Computed values

clean amorphous Al2O3 surface, reaction AlCl3* + TMEDA(g) → AlCl3(TMEDA)* (TMEDA = tetramethylethylenediamine) at a top Al atom (originally bonded to 3 O), 1.11 nm² slab cell; RPBE//r2SCAN+rVV10 (remark: not checked against measurements; a state may be metastable; crowded by its periodic images; one patch of a glass that a learned potential made); reaction energy of the ligand's uptake 0.84 eV
(100) HfF4 surface, reaction Hf(NH2)3* + F* + NH3(g) → Hf(NH2)4* + HF(g) at a top Hf atom (originally bonded to 6 F), 1.52 nm² slab cell; r2SCAN+rVV10 (remark: not checked against measurements); reaction energy of the ligand's uptake 1.23 eV
(11-20) facet of α-AlF3, reaction Al(NH3)* + NH3(g) → Al(NH3)2* at a top Al atom (originally bonded to 5 F), 1.39 nm² slab cell; rev-vdW-DF2//r2SCAN+rVV10 (remark: not checked against measurements; a state may be metastable); reaction energy of the ligand's uptake -1.30 eV
surface-fluorinated monoclinic HfO2(-111) (F coverage: 18.3 atoms/nm²), reaction Hf(hfac)* + F* + Hhfac(g) → Hf(hfac)2* + HF(g) at a top Hf atom (originally bonded to 6 F; already out on the surface, 6.3 Å from its lattice site), with surface reconstruction, 1.31 nm² surface cell; rev-vdW-DF2//r2SCAN+rVV10 (remark: not checked against measurements; crowded by its periodic images; the surface has many rebuilt forms, and lower ones may exist; the surface is metastable, as it has a lower form); reaction energy of the ligand's uptake -0.82 eV